We ran HSE06 hybrid DFT on a substitutional Sb impurity at the Ge site (next to 4 Pt) in Ti4Pt3NiGe4 [Amm2] (sublattice concentration 1/8) and found that its calculated width of the largest electronic gap close to E_F is 0.853 eV and its calculated E_gap (HOMO-LUMO) is 0.000 eV. We ran HSE06 hybrid DFT on Cs3MnO3 [P1] and found that its calculated width of the largest electronic gap close to E_F is 3.006 eV, its calculated E_gap (HOMO-LUMO) is 3.006 eV and its highest spin magnetic moment among all atomic sites is 3.294 μ_B.